{"formula": "SnCa2Se4", "sg": "Pbam", "xc": "HSEsol", "calculated Eg (direct) [eV]": 0.925}
{"formula": "ZnMgS2", "sg": "P-4m2", "case": "substitutional In on the Mg site (In_Mg), site fraction 1/8", "xc": "r2SCAN", "unit-cell edge length a [Å]": 3.919, "lattice constant c [Å]": 5.603, "average distance from the dopant site to its 4 nearest neighbors [Å]": 2.638, "relative change in volume per atom [%]": 1.985}
{"formula": "NiFeMo2Ti12", "sg": "Cmmm", "xc": "PBEsol", "D(E) averaged from about 0.4 eV below to about 0.4 eV above EF [states/eV per atom]": 1.350, "mixing energy relative to Ti6MoFe and Ti6MoNi in the I4/mmm structure [meV/atom]": -5.341}
{"formula": "TaZrHfSe6", "case": "ultrathin sheet", "xc": "LDA", "work function [eV]": 5.4}
{"formula": "AuCuPd6V", "sg": "Cm", "xc": "LDA", "magnetic moment per atom [μB per atom]": 0.1}
{"formula": "Hg2Cd3Te5", "sg": "Imm2", "case": "(100) surface, thickness t = 9.2 Å", "xc": "Stillinger-Weber (force field)", "surface energy [J m-2]": 0.5}
{"formula": "HfAg2RbCsSe4", "sg": "P2", "case": "substitutional Sc on the Hf site (Sc_Hf), site fraction 1/4", "xc": "HSE06", "calculated widest band gap in the vicinity of the Fermi level [eV]": 2.564, "calculated E_LUMO − E_HOMO [eV]": 0.000}
{"formula": "PtSn3S8", "sg": "P2/m", "xc": "rev-vdW-DF2", "formation energy per atom [eV per atom]": -0.5}
{"formula": "SrAgAl6", "sg": "P4/mmm", "xc": "PET-OMAD-S (machine-learned potential)", "formation energy per atom [eV per atom]": -0.1}
{"formula": "Al5PNAsSb2", "sg": "Cm", "xc": "r2SCAN", "remark": "doubtful: the cell and its end members may not have kept one structure", "mixing energy relative to Al5P2AsSb2 and Al5N2AsSb2 in the Imm2 structure [meV/atom]": 38.59}
{"formula": "MoHfO4", "sg": "I41/amd", "case": "(110) surface, thickness t = 3.5 Å", "xc": "PET-OMat-S (machine-learned potential)", "surface energy [J m-2]": 1.0}
{"formula": "AlNbTiN", "sg": "P-6m2", "case": "neutral missing Ti atom (V_Ti), supercell of 32 atoms", "xc": "HSE06", "D(E) averaged from about 0.4 eV below to about 0.4 eV above EF [states/eV per atom]": 0.348}
{"formula": "BiSeI", "sg": "Pnma", "xc": "PBEsol", "calculated electronic band gap [eV]": 1.4, "measured": "optical gap 1.3 eV (light polarised E parallel to c)"}
{"formula": "Al3Ag3Co2", "sg": "Cm", "case": "(010) surface, thickness t = 5.7 Å", "xc": "HSE06", "D(E) averaged from about 0.2 eV below to about 0.2 eV above EF [states/eV per atom]": 0.234, "spin polarization around the Fermi energy [%]": 2.97, "highest spin moment of any atom [Bohr magnetons]": 1.964}
{"formula": "Pd2YbSi2", "sg": "I4/mmm", "case": "neutral missing Si atom (V_Si), supercell of 25 atoms", "xc": "PBEsol", "D(E) averaged from about 0.4 eV below to about 0.4 eV above EF [states/eV per atom]": 0.510}
{"formula": "CoZrHfSi2", "sg": "C2/m", "case": "(010) surface, thickness t = 3.8 Å", "xc": "r2SCAN", "surface energy [J m-2]": 2.5}
{"formula": "RhTi2", "sg": "I4/mmm", "case": "substitutional Ga on the Rh site (Ga_Rh), site fraction 1/9", "xc": "PET-MAD-S 1.6 (machine-learned potential)", "substitutional energy [eV]": 1.3}
{"formula": "AlIrFeNb", "sg": "F-43m", "case": "(110) surface, thickness t = 8.6 Å", "xc": "HSE06", "remark": "doubtful: it includes the strain energy of another functional's geometry", "surface energy [J m-2]": 1.7}
{"formula": "ZnFe8", "sg": "I4/mmm", "case": "(100) surface, thickness t = 8.4 Å", "xc": "r²SCAN+rVV10", "work function [eV]": 3.9}
{"formula": "TiIrP", "sg": "P-62m", "case": "(10-10) surface, 5.4 Å film", "xc": "r2SCAN", "mean nearest-neighbour (NN) spacing [Å]": 2.417, "separation of the film's two opposite outermost atomic planes [Å]": 3.904, "minimum atomic pair distance r_min [Å]": 2.368}
{"formula": "In2ScYN4", "sg": "P2/m", "case": "neutral missing N atom (V_N) (next to 3 In, 2 Sc and 1 Y), supercell of 32 atoms", "xc": "HLE17", "remark": "doubtful", "total spin moment ms of the cell [Bohr magnetons]": 0.372, "highest spin moment of any atom [Bohr magnetons]": 0.038}
{"formula": "monoclinic TaTe2", "sg": "C2/m", "case": "substitutional Sb on the Te site (Sb_Te) (site 3 of 3), site fraction 1/18", "xc": "r²SCAN+SOC", "remark": "doubtful: it includes the strain energy of another functional's geometry", "substitutional energy [eV]": 1.0}
{"formula": "Al2RuSc3", "sg": "P4/mmm", "case": "neutral Sc on the Al site (Sc_Al), 24-atom host supercell, chemical potentials taken from the elemental phases", "xc": "PBEsol", "formation energy E_f [eV]": 1.6}
{"formula": "NiAs-type NbS", "sg": "P63/mmc", "case": "(10-10) surface, 11.3 Å film", "xc": "HSE12s", "work function [eV]": 4.0}
{"formula": "LaPt3Sn", "sg": "P4mm", "case": "neutral La interstitial, 30-atom cell, from the pure elements", "xc": "PET-OMat-S (machine-learned potential)", "formation energy E_f [eV]": -1.0}
{"formula": "HfPdCu", "sg": "P4/nmm", "case": "Ni substituting for Pd, 1 in 8", "xc": "HSE06", "substitutional energy [eV]": 0.9}
{"formula": "Zr2Hf", "sg": "P-62m", "case": "substitutional Ta on the Zr site (Ta_Zr) (next to 6 Hf and 6 Zr), 25% Ta doping", "xc": "r2SCAN", "D(E) averaged from about 0.4 eV below to about 0.4 eV above EF [states/eV per atom]": 1.098}
{"formula": "Pd2Mg", "sg": "Pnma", "case": "(010) surface, thickness t = 8.2 Å", "xc": "r2SCAN", "mean nearest-neighbour (NN) spacing [Å]": 2.609, "separation of the film's two opposite outermost atomic planes [Å]": 6.359, "minimum atomic pair distance r_min [Å]": 2.563}
{"formula": "HgCd4MgS6", "sg": "Cm", "case": "neutral missing S atom (V_S) (site 2 of 6), 36-atom host supercell, chemical potentials taken from the elemental phases", "xc": "HSE06", "formation energy E_f [eV]": 3.2}
{"formula": "InFeZr2", "case": "(110) surface slab, thickness: approx. 9 Å, indexing: ordered cell, substitution: Ga for outermost In", "xc": "HSE06", "calculated electronic band gap [eV]": 0.0}
{"formula": "Zn2Cd3SeTe4", "sg": "R3m", "case": "(11-20) surface, thickness t = 8.8 Å", "xc": "PET-MAD-S 1.6 (machine-learned potential)", "surface energy [J m-2]": 0.3}
{"formula": "AlGa2Mg3", "sg": "Ibam", "case": "(010) surface, thickness t = 21.3 Å", "xc": "HSE06", "remark": "doubtful", "D(E) averaged from about 0.2 eV below to about 0.2 eV above EF [states/eV per atom]": 0.269}